compound	space group	case	method	remark	result
freestanding (110)-oriented ZrO₂ thin film 8 cation layers thick, cut from the ferroelectric orthorhombic Pca2_1 phase	-	top and bottom surfaces each with 3 adsorbed HF per 37 Å² cell, polar direction c	r2SCAN+rVV10	not checked against measurements	polar displacement in the film's middle as a share of the bulk's (along the bulk's direction) 92 %; polar displacement of the cations relative to the anions in the film's middle (in-plane magnitude) 0.267 Å; polar displacement of the cations relative to the anions in the film's middle (out-of-plane magnitude) 0.000 Å
loss of one H atom from adsorbed CH₃CH(CH₃)NC(CH₃)O to the Cu(111) surface, leaving CH₃C(CH₃)NC(CH₃)O* and H*	-	-	rev-vdW-DF2	not checked against measurements	reaction energy (each species adsorbed separately) 0.85 eV
InAl7N8	Cm	Cr on In's site, an ordered alloy	r2SCAN meta-GGA	-	distance from the Cr atom to its nearest neighbour, N (charge 0) 1.95 Å; displacement of the Cr atom from the lattice site (charge 0) 0.05 Å; distance from the Cr atom to its nearest neighbour, N (charge -1) 2.02 Å; displacement of the Cr atom from the lattice site (charge -1) 0.10 Å
loss of one N atom from adsorbed NHN to the Mo(321) surface, leaving NH* and N*	-	-	harmonic transition-state theory on rev-vdW-DF2	this method missed its lab check on barriers	log10 of the forward rate constant in s⁻¹ (200 °C) 12.4; log10 of the forward rate constant in s⁻¹ (300 °C) 12.6; log10 of the forward rate constant in s⁻¹ (400 °C) 12.6; log10 of the backward rate constant in s⁻¹ (300 °C, per site at unit coverages) -6.8
reaction Mo((CH3)3CN)2N* → Mo((CH3)3CN)2* + N* on Mo/N-terminated β-Mo2N(001)	-	-	r2SCAN+rVV10//rev-vdW-DF2	this method puts whole depositions too far uphill; the program warned about an electronic state	reaction energy (each species adsorbed separately) -0.54 eV
amorphous SiO₂ surface with 4.1 OH nm⁻²	-	etch step (*O)2Si(OH)2 + H2O(g) + H2O(g) → (*O)Si(OH)3 + *OH + H2O(g) (H2O breaking the Si-O back bond, with a second H2O as the proton's relay), initial d(Si–O) = 1.60, 1.63, 1.64, 1.64 Å at one Si site, 1.45 nm² supercell	ωB97M-V//r2SCAN+rVV10 with a CCSD(T) cluster correction	r2SCAN+rVV10 missed its lab check on barriers; a higher saddle may lie on the way; one patch of a glass that a learned potential made; one site of one small amorphous model; the surface is metastable, as it has a lower form	activation barrier (from the adsorbed state) 1.31 eV; transition-state energy (relative to the separated reactants) 0.09 eV
gas-phase ion-pair formation e⁻ + Ti(CH2SiMe3)Cl3 → TiCl3⁻ + CH2SiMe3⁺ (rearranged) + e⁻	-	-	ωB97M-V//ωB97X-D3(BJ)	not checked against measurements	thermochemical threshold energy at 0 K 6.43 eV
cubic gallium(III) arsenide	F4̄3m	(100) equi-biaxial tensile straining with free Poisson relaxation perpendicular to the plane	r2SCAN meta-GGA	-	distance between the Ga-As neighbours that the load stretches most (at 10% biaxial strain) 2.553 Å; distance between the Ga-As neighbours that the load stretches most (at 12% biaxial strain) 2.573 Å; distance between the Ga-As neighbours that the load stretches most (at 14% biaxial strain) 2.592 Å; distance between the Ga-As neighbours that the load stretches most (at 16% biaxial strain) 2.611 Å; distance between the Ga-As neighbours that the load stretches most (at 18% biaxial strain) 2.628 Å; distance between the Ga-As neighbours that the load stretches most (at 20% biaxial strain) 2.643 Å
reaction Ru(C6H6)(tmm)(g) + H2(g) → Ru(s) + C6H6(g) + 2 C2H4(g)	-	tmm: trimethylenemethane	RPBE//rev-vdW-DF2	this method missed its lab check, putting depositions too far uphill	electronic reaction energy -1.54 eV; reaction free energy with each gas at 1 bar (200 °C) -2.40 eV; reaction free energy with each gas at 1 bar (300 °C) -2.59 eV; reaction free energy with each gas at 1 bar (400 °C) -2.78 eV
amorphous In-Ga-O with In:Ga = 2:1	-	O atom (bonded to 3 In and 1 Ga; 3.37 Å from the defect) at an O vacancy (charge 0; the missing O was bonded to 3 In and 1 Ga; nearest metals In at 1.7 Å, In at 2.0 Å, Ga at 2.2 Å, In at 2.7 Å and Ga at 3.3 Å)	HSE06 on r2SCAN geometries	such values missed their lab check; a learned potential made the glass; includes a lasting rearrangement of the glass	quadrupole coupling C_Q of ¹⁷O 2.32 MHz
β-Si₃N₄(0001) termination carrying 6.0 OH + 6.0 NH per nm²	-	surface Si atom (bonded to 4 N; 2.8 Å below the surface's top heavy atom; one of 9 alike)	r2SCAN+rVV10	the surface is metastable, as it has a lower form	shortest bond length Si-N 1.72 Å; longest bond length Si-N 1.74 Å
β-ZrF₄(100) slab	-	reaction Zr(NH2)2* + 2 F* → Zr vacancy + ZrF2(NH2)2(g) at a top Zr atom (originally bonded to 6 F), 1.54 nm^2 surface supercell	RPBE//r2SCAN+rVV10	not checked against measurements; a state may be metastable	desorption energy of the etch product 1.18 eV
loss of one O atom from adsorbed HCOOH to the Rh(211) surface, leaving CHOH* and O*	-	-	harmonic transition-state theory on optB88-vdW//rev-vdW-DF2	the same calculation in rev-vdW-DF2 missed its lab check on barriers	log10 of the forward rate constant in s⁻¹ (200 °C) 2.4; log10 of the forward rate constant in s⁻¹ (300 °C) 4.0; log10 of the forward rate constant in s⁻¹ (400 °C) 5.2; log10 of the backward rate constant in s⁻¹ (300 °C, per site at unit coverages) 3.5; log10 of the reaction probability per collision from the gas (300 °C) -3.4
aqueous [Bi(SO4)(H2O)6]⁺	-	capped trigonal prismatic, singlet, ligand bound by 1 sulfuryl O; ligand, in any protonation state: sulfate	B3LYP-D4/C-PCM with no outer waters	-	highest harmonic wavenumber 3823 cm-1
hydrogen interstitial close to the amorphous Al₂O₃/amorphous SiO₂ interface	-	site in a-Al₂O₃ at 4.9 Å from interface no. 2, bound to 1 O in the +1 state and to 2 Al in the -1 state	HSE06 hybrid DFT	one site in one model; the H stays a proton, with its electrons on the stack's own atoms	net spin moment (charge state 0) 1 μB; length of the H atom's shortest bond, to O (charge state 0) 0.999 Å; intrinsic atomic orbital (IAO) charge of the H atom (charge state 0) 0.41 e; largest Hirshfeld spin of one atom, on Al (charge state 0) 0.26 μB
the gas-phase dissociative electron attachment e⁻ + SiH2(NiPr2) → SiH2⁻ + NiPr2	-	-	PBE0-D3(BJ)//ωB97X-D3(BJ)	not checked against measurements	thermochemical threshold energy at 0 K 1.77 eV
a-InGaZnO (In:Ga:Zn = 1:2:1)	-	Ga atom (bonded to 5 O and 1 H; to 5 O without the defect; 1.86 Å from the defect) at interstitial H (charge -1; as H on metal; nearest metals Zn at 1.7 Å, Ga at 1.9 Å, Ga at 2.5 Å, Ga at 2.8 Å and Zn at 3.1 Å)	r2SCAN meta-GGA	such values missed their lab check; a learned potential made the glass; usually not the lowest form at this charge; includes a lasting rearrangement of the glass	quadrupole coupling C_Q of ⁷¹Ga -17.0 MHz; field-gradient asymmetry η 0.52
gallium(III) nitride	-	substitutional Ge impurity at the N site, charge +1, spin 1, about C3v symmetry, nucleus: Ga with 4 N at 1.94 to 1.97 Å, 3.69 Å from the atom with the most spin, mean of 6 alike	DD-PBE0 on HSE06 geometries	-	quadrupole coupling eQVzz/h of ⁶⁹Ga 8.09 MHz; net spin on the atom (in its Voronoi cell) -0.001 electrons
vdW heterojunction of 1L SnSe₂ on 1L GaSe with antiparallel AbbA-BaC stacking order	-	atomic planes listed from the bottom, A/B/C for anions, layers strained to share one in-plane unit cell	r2SCAN+rVV10	not checked against measurements	interlayer spacing between the facing atomic planes 3.249 Å; electrostatic potential step (vacuum above minus below) -59.3 mV; interlayer shear mode of rigid layers 13.4 cm-1; interlayer breathing mode of rigid layers 25.5 cm-1; electron transfer from the lower layer to the upper 1.95 ×10¹² cm⁻²
the reaction SiF2CH3* → SiFCH3* + F* on Ni-terminated δ-Ni2Si(100) (axes b < a < c)	-	-	rev-vdW-DF2	this method missed its lab check	activation barrier from the adsorbed reactant 0.86 eV
C₂H₅* on Ir(111)	-	cell cross-section 1.03 nm^2	optB88-vdW//rev-vdW-DF2	-	mean formation energy per adsorbate (1.0 per nm², against CH4(g) and H2(g)) 0.75 eV; mean formation energy per adsorbate (1.9 per nm², against CH4(g) and H2(g)) 0.74 eV; mean formation energy per adsorbate (2.9 per nm², against CH4(g) and H2(g)) 0.73 eV; mean formation energy per adsorbate (3.9 per nm², against CH4(g) and H2(g)) 0.72 eV; mean formation energy per adsorbate (4.8 per nm², against CH4(g) and H2(g)) 0.80 eV; mean formation energy per adsorbate (5.8 per nm², against CH4(g) and H2(g)) 0.90 eV
AlF₃ in amorphous form	-	reaction Al* + 3 F* + 3 CH4(g) → Al vacancy + Al(CH3)3(g) + 3 HF(g) at a top Al atom (originally bonded to 5 F), 1.39 nm^2 surface supercell	r2SCAN+rVV10	this method missed its lab check on which materials etch; one site of one small amorphous model	overall reaction energy per atom removed 10.36 eV
the gas-phase reaction Zr(tBu)(OMe)3 → ZrH(OMe)3 + Me2C=CH2	-	-	transition-state theory on ωB97M(2)//PBE0-D3(BJ)	not checked against measurements	log10 of the high-pressure rate constant in s⁻¹ (200 °C) -2.8; log10 of the high-pressure rate constant in s⁻¹ (300 °C) 0.0; log10 of the high-pressure rate constant in s⁻¹ (400 °C) 2.0
bare W(110) surface	-	Mo(CO)6 adsorbed on a full inhibitor layer of 3-hexyne (bound by hexyne → C6H9* + ½ H2; 3.4 per nm²), less one molecule per cell,, simulation cell cross-section 1.48 nm²	r2SCAN+rVV10	not checked against measurements; the adsorbed molecule has taken so much charge that it has all but reacted	molecular adsorption energy (negative if bound) -4.04 eV
the fourth transition state in the aqueous cleavage of the Si-N bond of Si(NH2)2F-NHSiH3 (a cluster model of silicon nitride) by NH2OH (by its O)	-	3 further explicit waters, etchant at 1 mol/L, associative path; at this point: H transfer	ωB97M-V/SMD//B3LYP-D4	-	Si-N Wiberg bond order (bond to the leaving group) 0.78; intrinsic atomic orbital charge on the central Si 1.82 e; intrinsic atomic orbital charge on the leaving N -1.19 e
silicon	-	Fe interstitial	HSE06 hybrid DFT	a lower state may be missing; this method missed its lab check on levels	emission width at 300 K (hole capture at charge 0) 0.19 eV
polar Pca2₁ phase of ZrO₂ with 3.12 cat.% Mg and compensating vacancies on 1.56% of O sites	-	+2% biaxially strained (111) film, disorder represented by a single Zr₃₁MgO₆₃ SQS, concerted polarization flip along the tetragonal pathway	r2SCAN+rVV10	-	mean travel of the anions relative to the cations 0.483 Å; effective charge of an anion over its travel -1.96 e
bare monoclinic WO3(001)	-	etch step HCl(g) → Cl (on 1 W) + H (on 1 O) (HCl splitting its H-Cl bond, starting over W and O), 1.08 nm² cell	ωB97M-V//r2SCAN+rVV10	not checked against measurements	activation barrier (from the adsorbed state) 0.15 eV; transition-state energy (relative to the separated reactants) -0.39 eV; reverse barrier 0.05 eV; overall barrier (largest rise from any state to a later one) 0.15 eV
initially bare MgO(100) after substitution of 2.8 O per nm², each by 2 F	-	removal of one surface atom as MgF2(g), 1.41 nm^2 surface supercell	rev-vdW-DF2//r2SCAN+rVV10	not checked against measurements; a rebuilt layer, which a real surface needn't reach; an upper bound	removal energy (at the easiest site found, with any ligands taken from the surface) 4.71 eV
He + W system (two neutral atoms in free space)	-	lowest electronic state found, unrestricted calculation	scalar-relativistic r2SCAN	-	net number of unpaired spins (1.1 Å apart) 4; net number of unpaired spins (1.2 Å apart) 4; net number of unpaired spins (1.3 Å apart) 4; net number of unpaired spins (1.4 Å apart) 4; net number of unpaired spins (1.5 Å apart) 4; net number of unpaired spins (1.6 Å apart) 6
bare CuO(111)	-	reaction Cu(hfac)2* + 2 H* (on O) → Cu vacancy holding 2 H + Cu(hfac)2(g) at a top Cu atom (originally bonded to 3 O), 1.39 nm² cell	HSE06-D3(BJ)//r2SCAN+rVV10	not checked against measurements; a state may be metastable; another spin state is close in energy; crowded by its periodic images; r2SCAN+rVV10 distorts this crystal's cell	desorption energy of the etch product 2.19 eV
perovskite CaTiO3 with 6 La for Ca and 6 Al for Ti in 8 formula units	-	one quasi-random cell, stress-free, space group Amm2	HSE06 on r2SCAN+rVV10 geometries	not checked against measurements	theoretical band gap 4.37 eV